Simulation summary

[Mg(C₄H₃O₆)(H₂O)₄]⁻ dissolved in water (octahedral, singlet, ligand bound by 1 alcohol O and 1 alcohol OH, protonated at coordinated alcohol O; ligand, in any protonation state: L-tartrate) was studied in ωB97M-V/SMD//B3LYP-D4 with no outer waters, where its Mg partial atomic charge (IAO) equals 1.64 e, its intrinsic atomic orbital (IAO) charge of the L-tartrate ligand equals -2.62 e, its average IAO charge per water ligand equals -0.01 e and its partial charge on the most positive H atom from intrinsic atomic orbital analysis equals 0.432 e.

the uncharged aqueous species [Mg(C₅H₇O₂)(OH)(H₂O)₃] (octahedral, singlet, ligand bound by 2 carbonyl O; ligand, in any protonation state: acetylacetonate) was studied in ωB97M-V/SMD//B3LYP-D4 with no outer waters, where its Mg partial atomic charge (IAO) equals 1.64 e, its intrinsic atomic orbital charge on the acetylacetonate ligand equals -0.86 e, its average IAO charge per water ligand equals 0.04 e, its intrinsic atomic orbital (IAO) charge of the hydroxo ligand equals -0.90 e and its partial charge on the most positive H atom from intrinsic atomic orbital analysis equals 0.427 e.